Simulation summary

- a single Ga adatom on Ir(100): r²SCAN+rVV10 nearest-neighbour distance to Ir at the preferred adsorption site 2.51 Å, adatom height at the lowest-energy site, relative to the outermost atom of the clean surface 1.60 Å, Bader charge at the lowest-energy site 0.54 e, absolute value of the Hirshfeld-projected spin moment on the adatom, most stable site 0.00 Bohr magnetons